Formula; Space group; experiment; Theory; Bulk modulus (K) [GPa]
Sc4MgC2Se; No. 187; -; r²SCAN; 81.0
Ag2In2GeSe6; No. 9; -; r2SCAN+rVV10; 34.6
K2BiWO4(PO4); No. 73; -; r²SCAN; 52.5
wurtzite GaSb; -; GaSb (F-43m): bulk modulus = 56.5 GPa; r2SCAN+rVV10; 55.8
ScSnF5; No. 15; -; r²SCAN; 13.6
Ag7VF12; No. 148; -; r²SCAN; 39.6
Sc2CoNiGa; No. 44; -; r²SCAN; 113
Y4GaSbS9; Aea2; -; r²SCAN; 60.9
Bi2MoO6; No. 121; -; r²SCAN; 115
BaSr4InAl5; No. 187; -; r²SCAN; 34.1
C15H10O6Zn; P2/c; -; r2SCAN+rVV10; 18.0
ZnSeO3; No. 62; -; r²SCAN; 94.0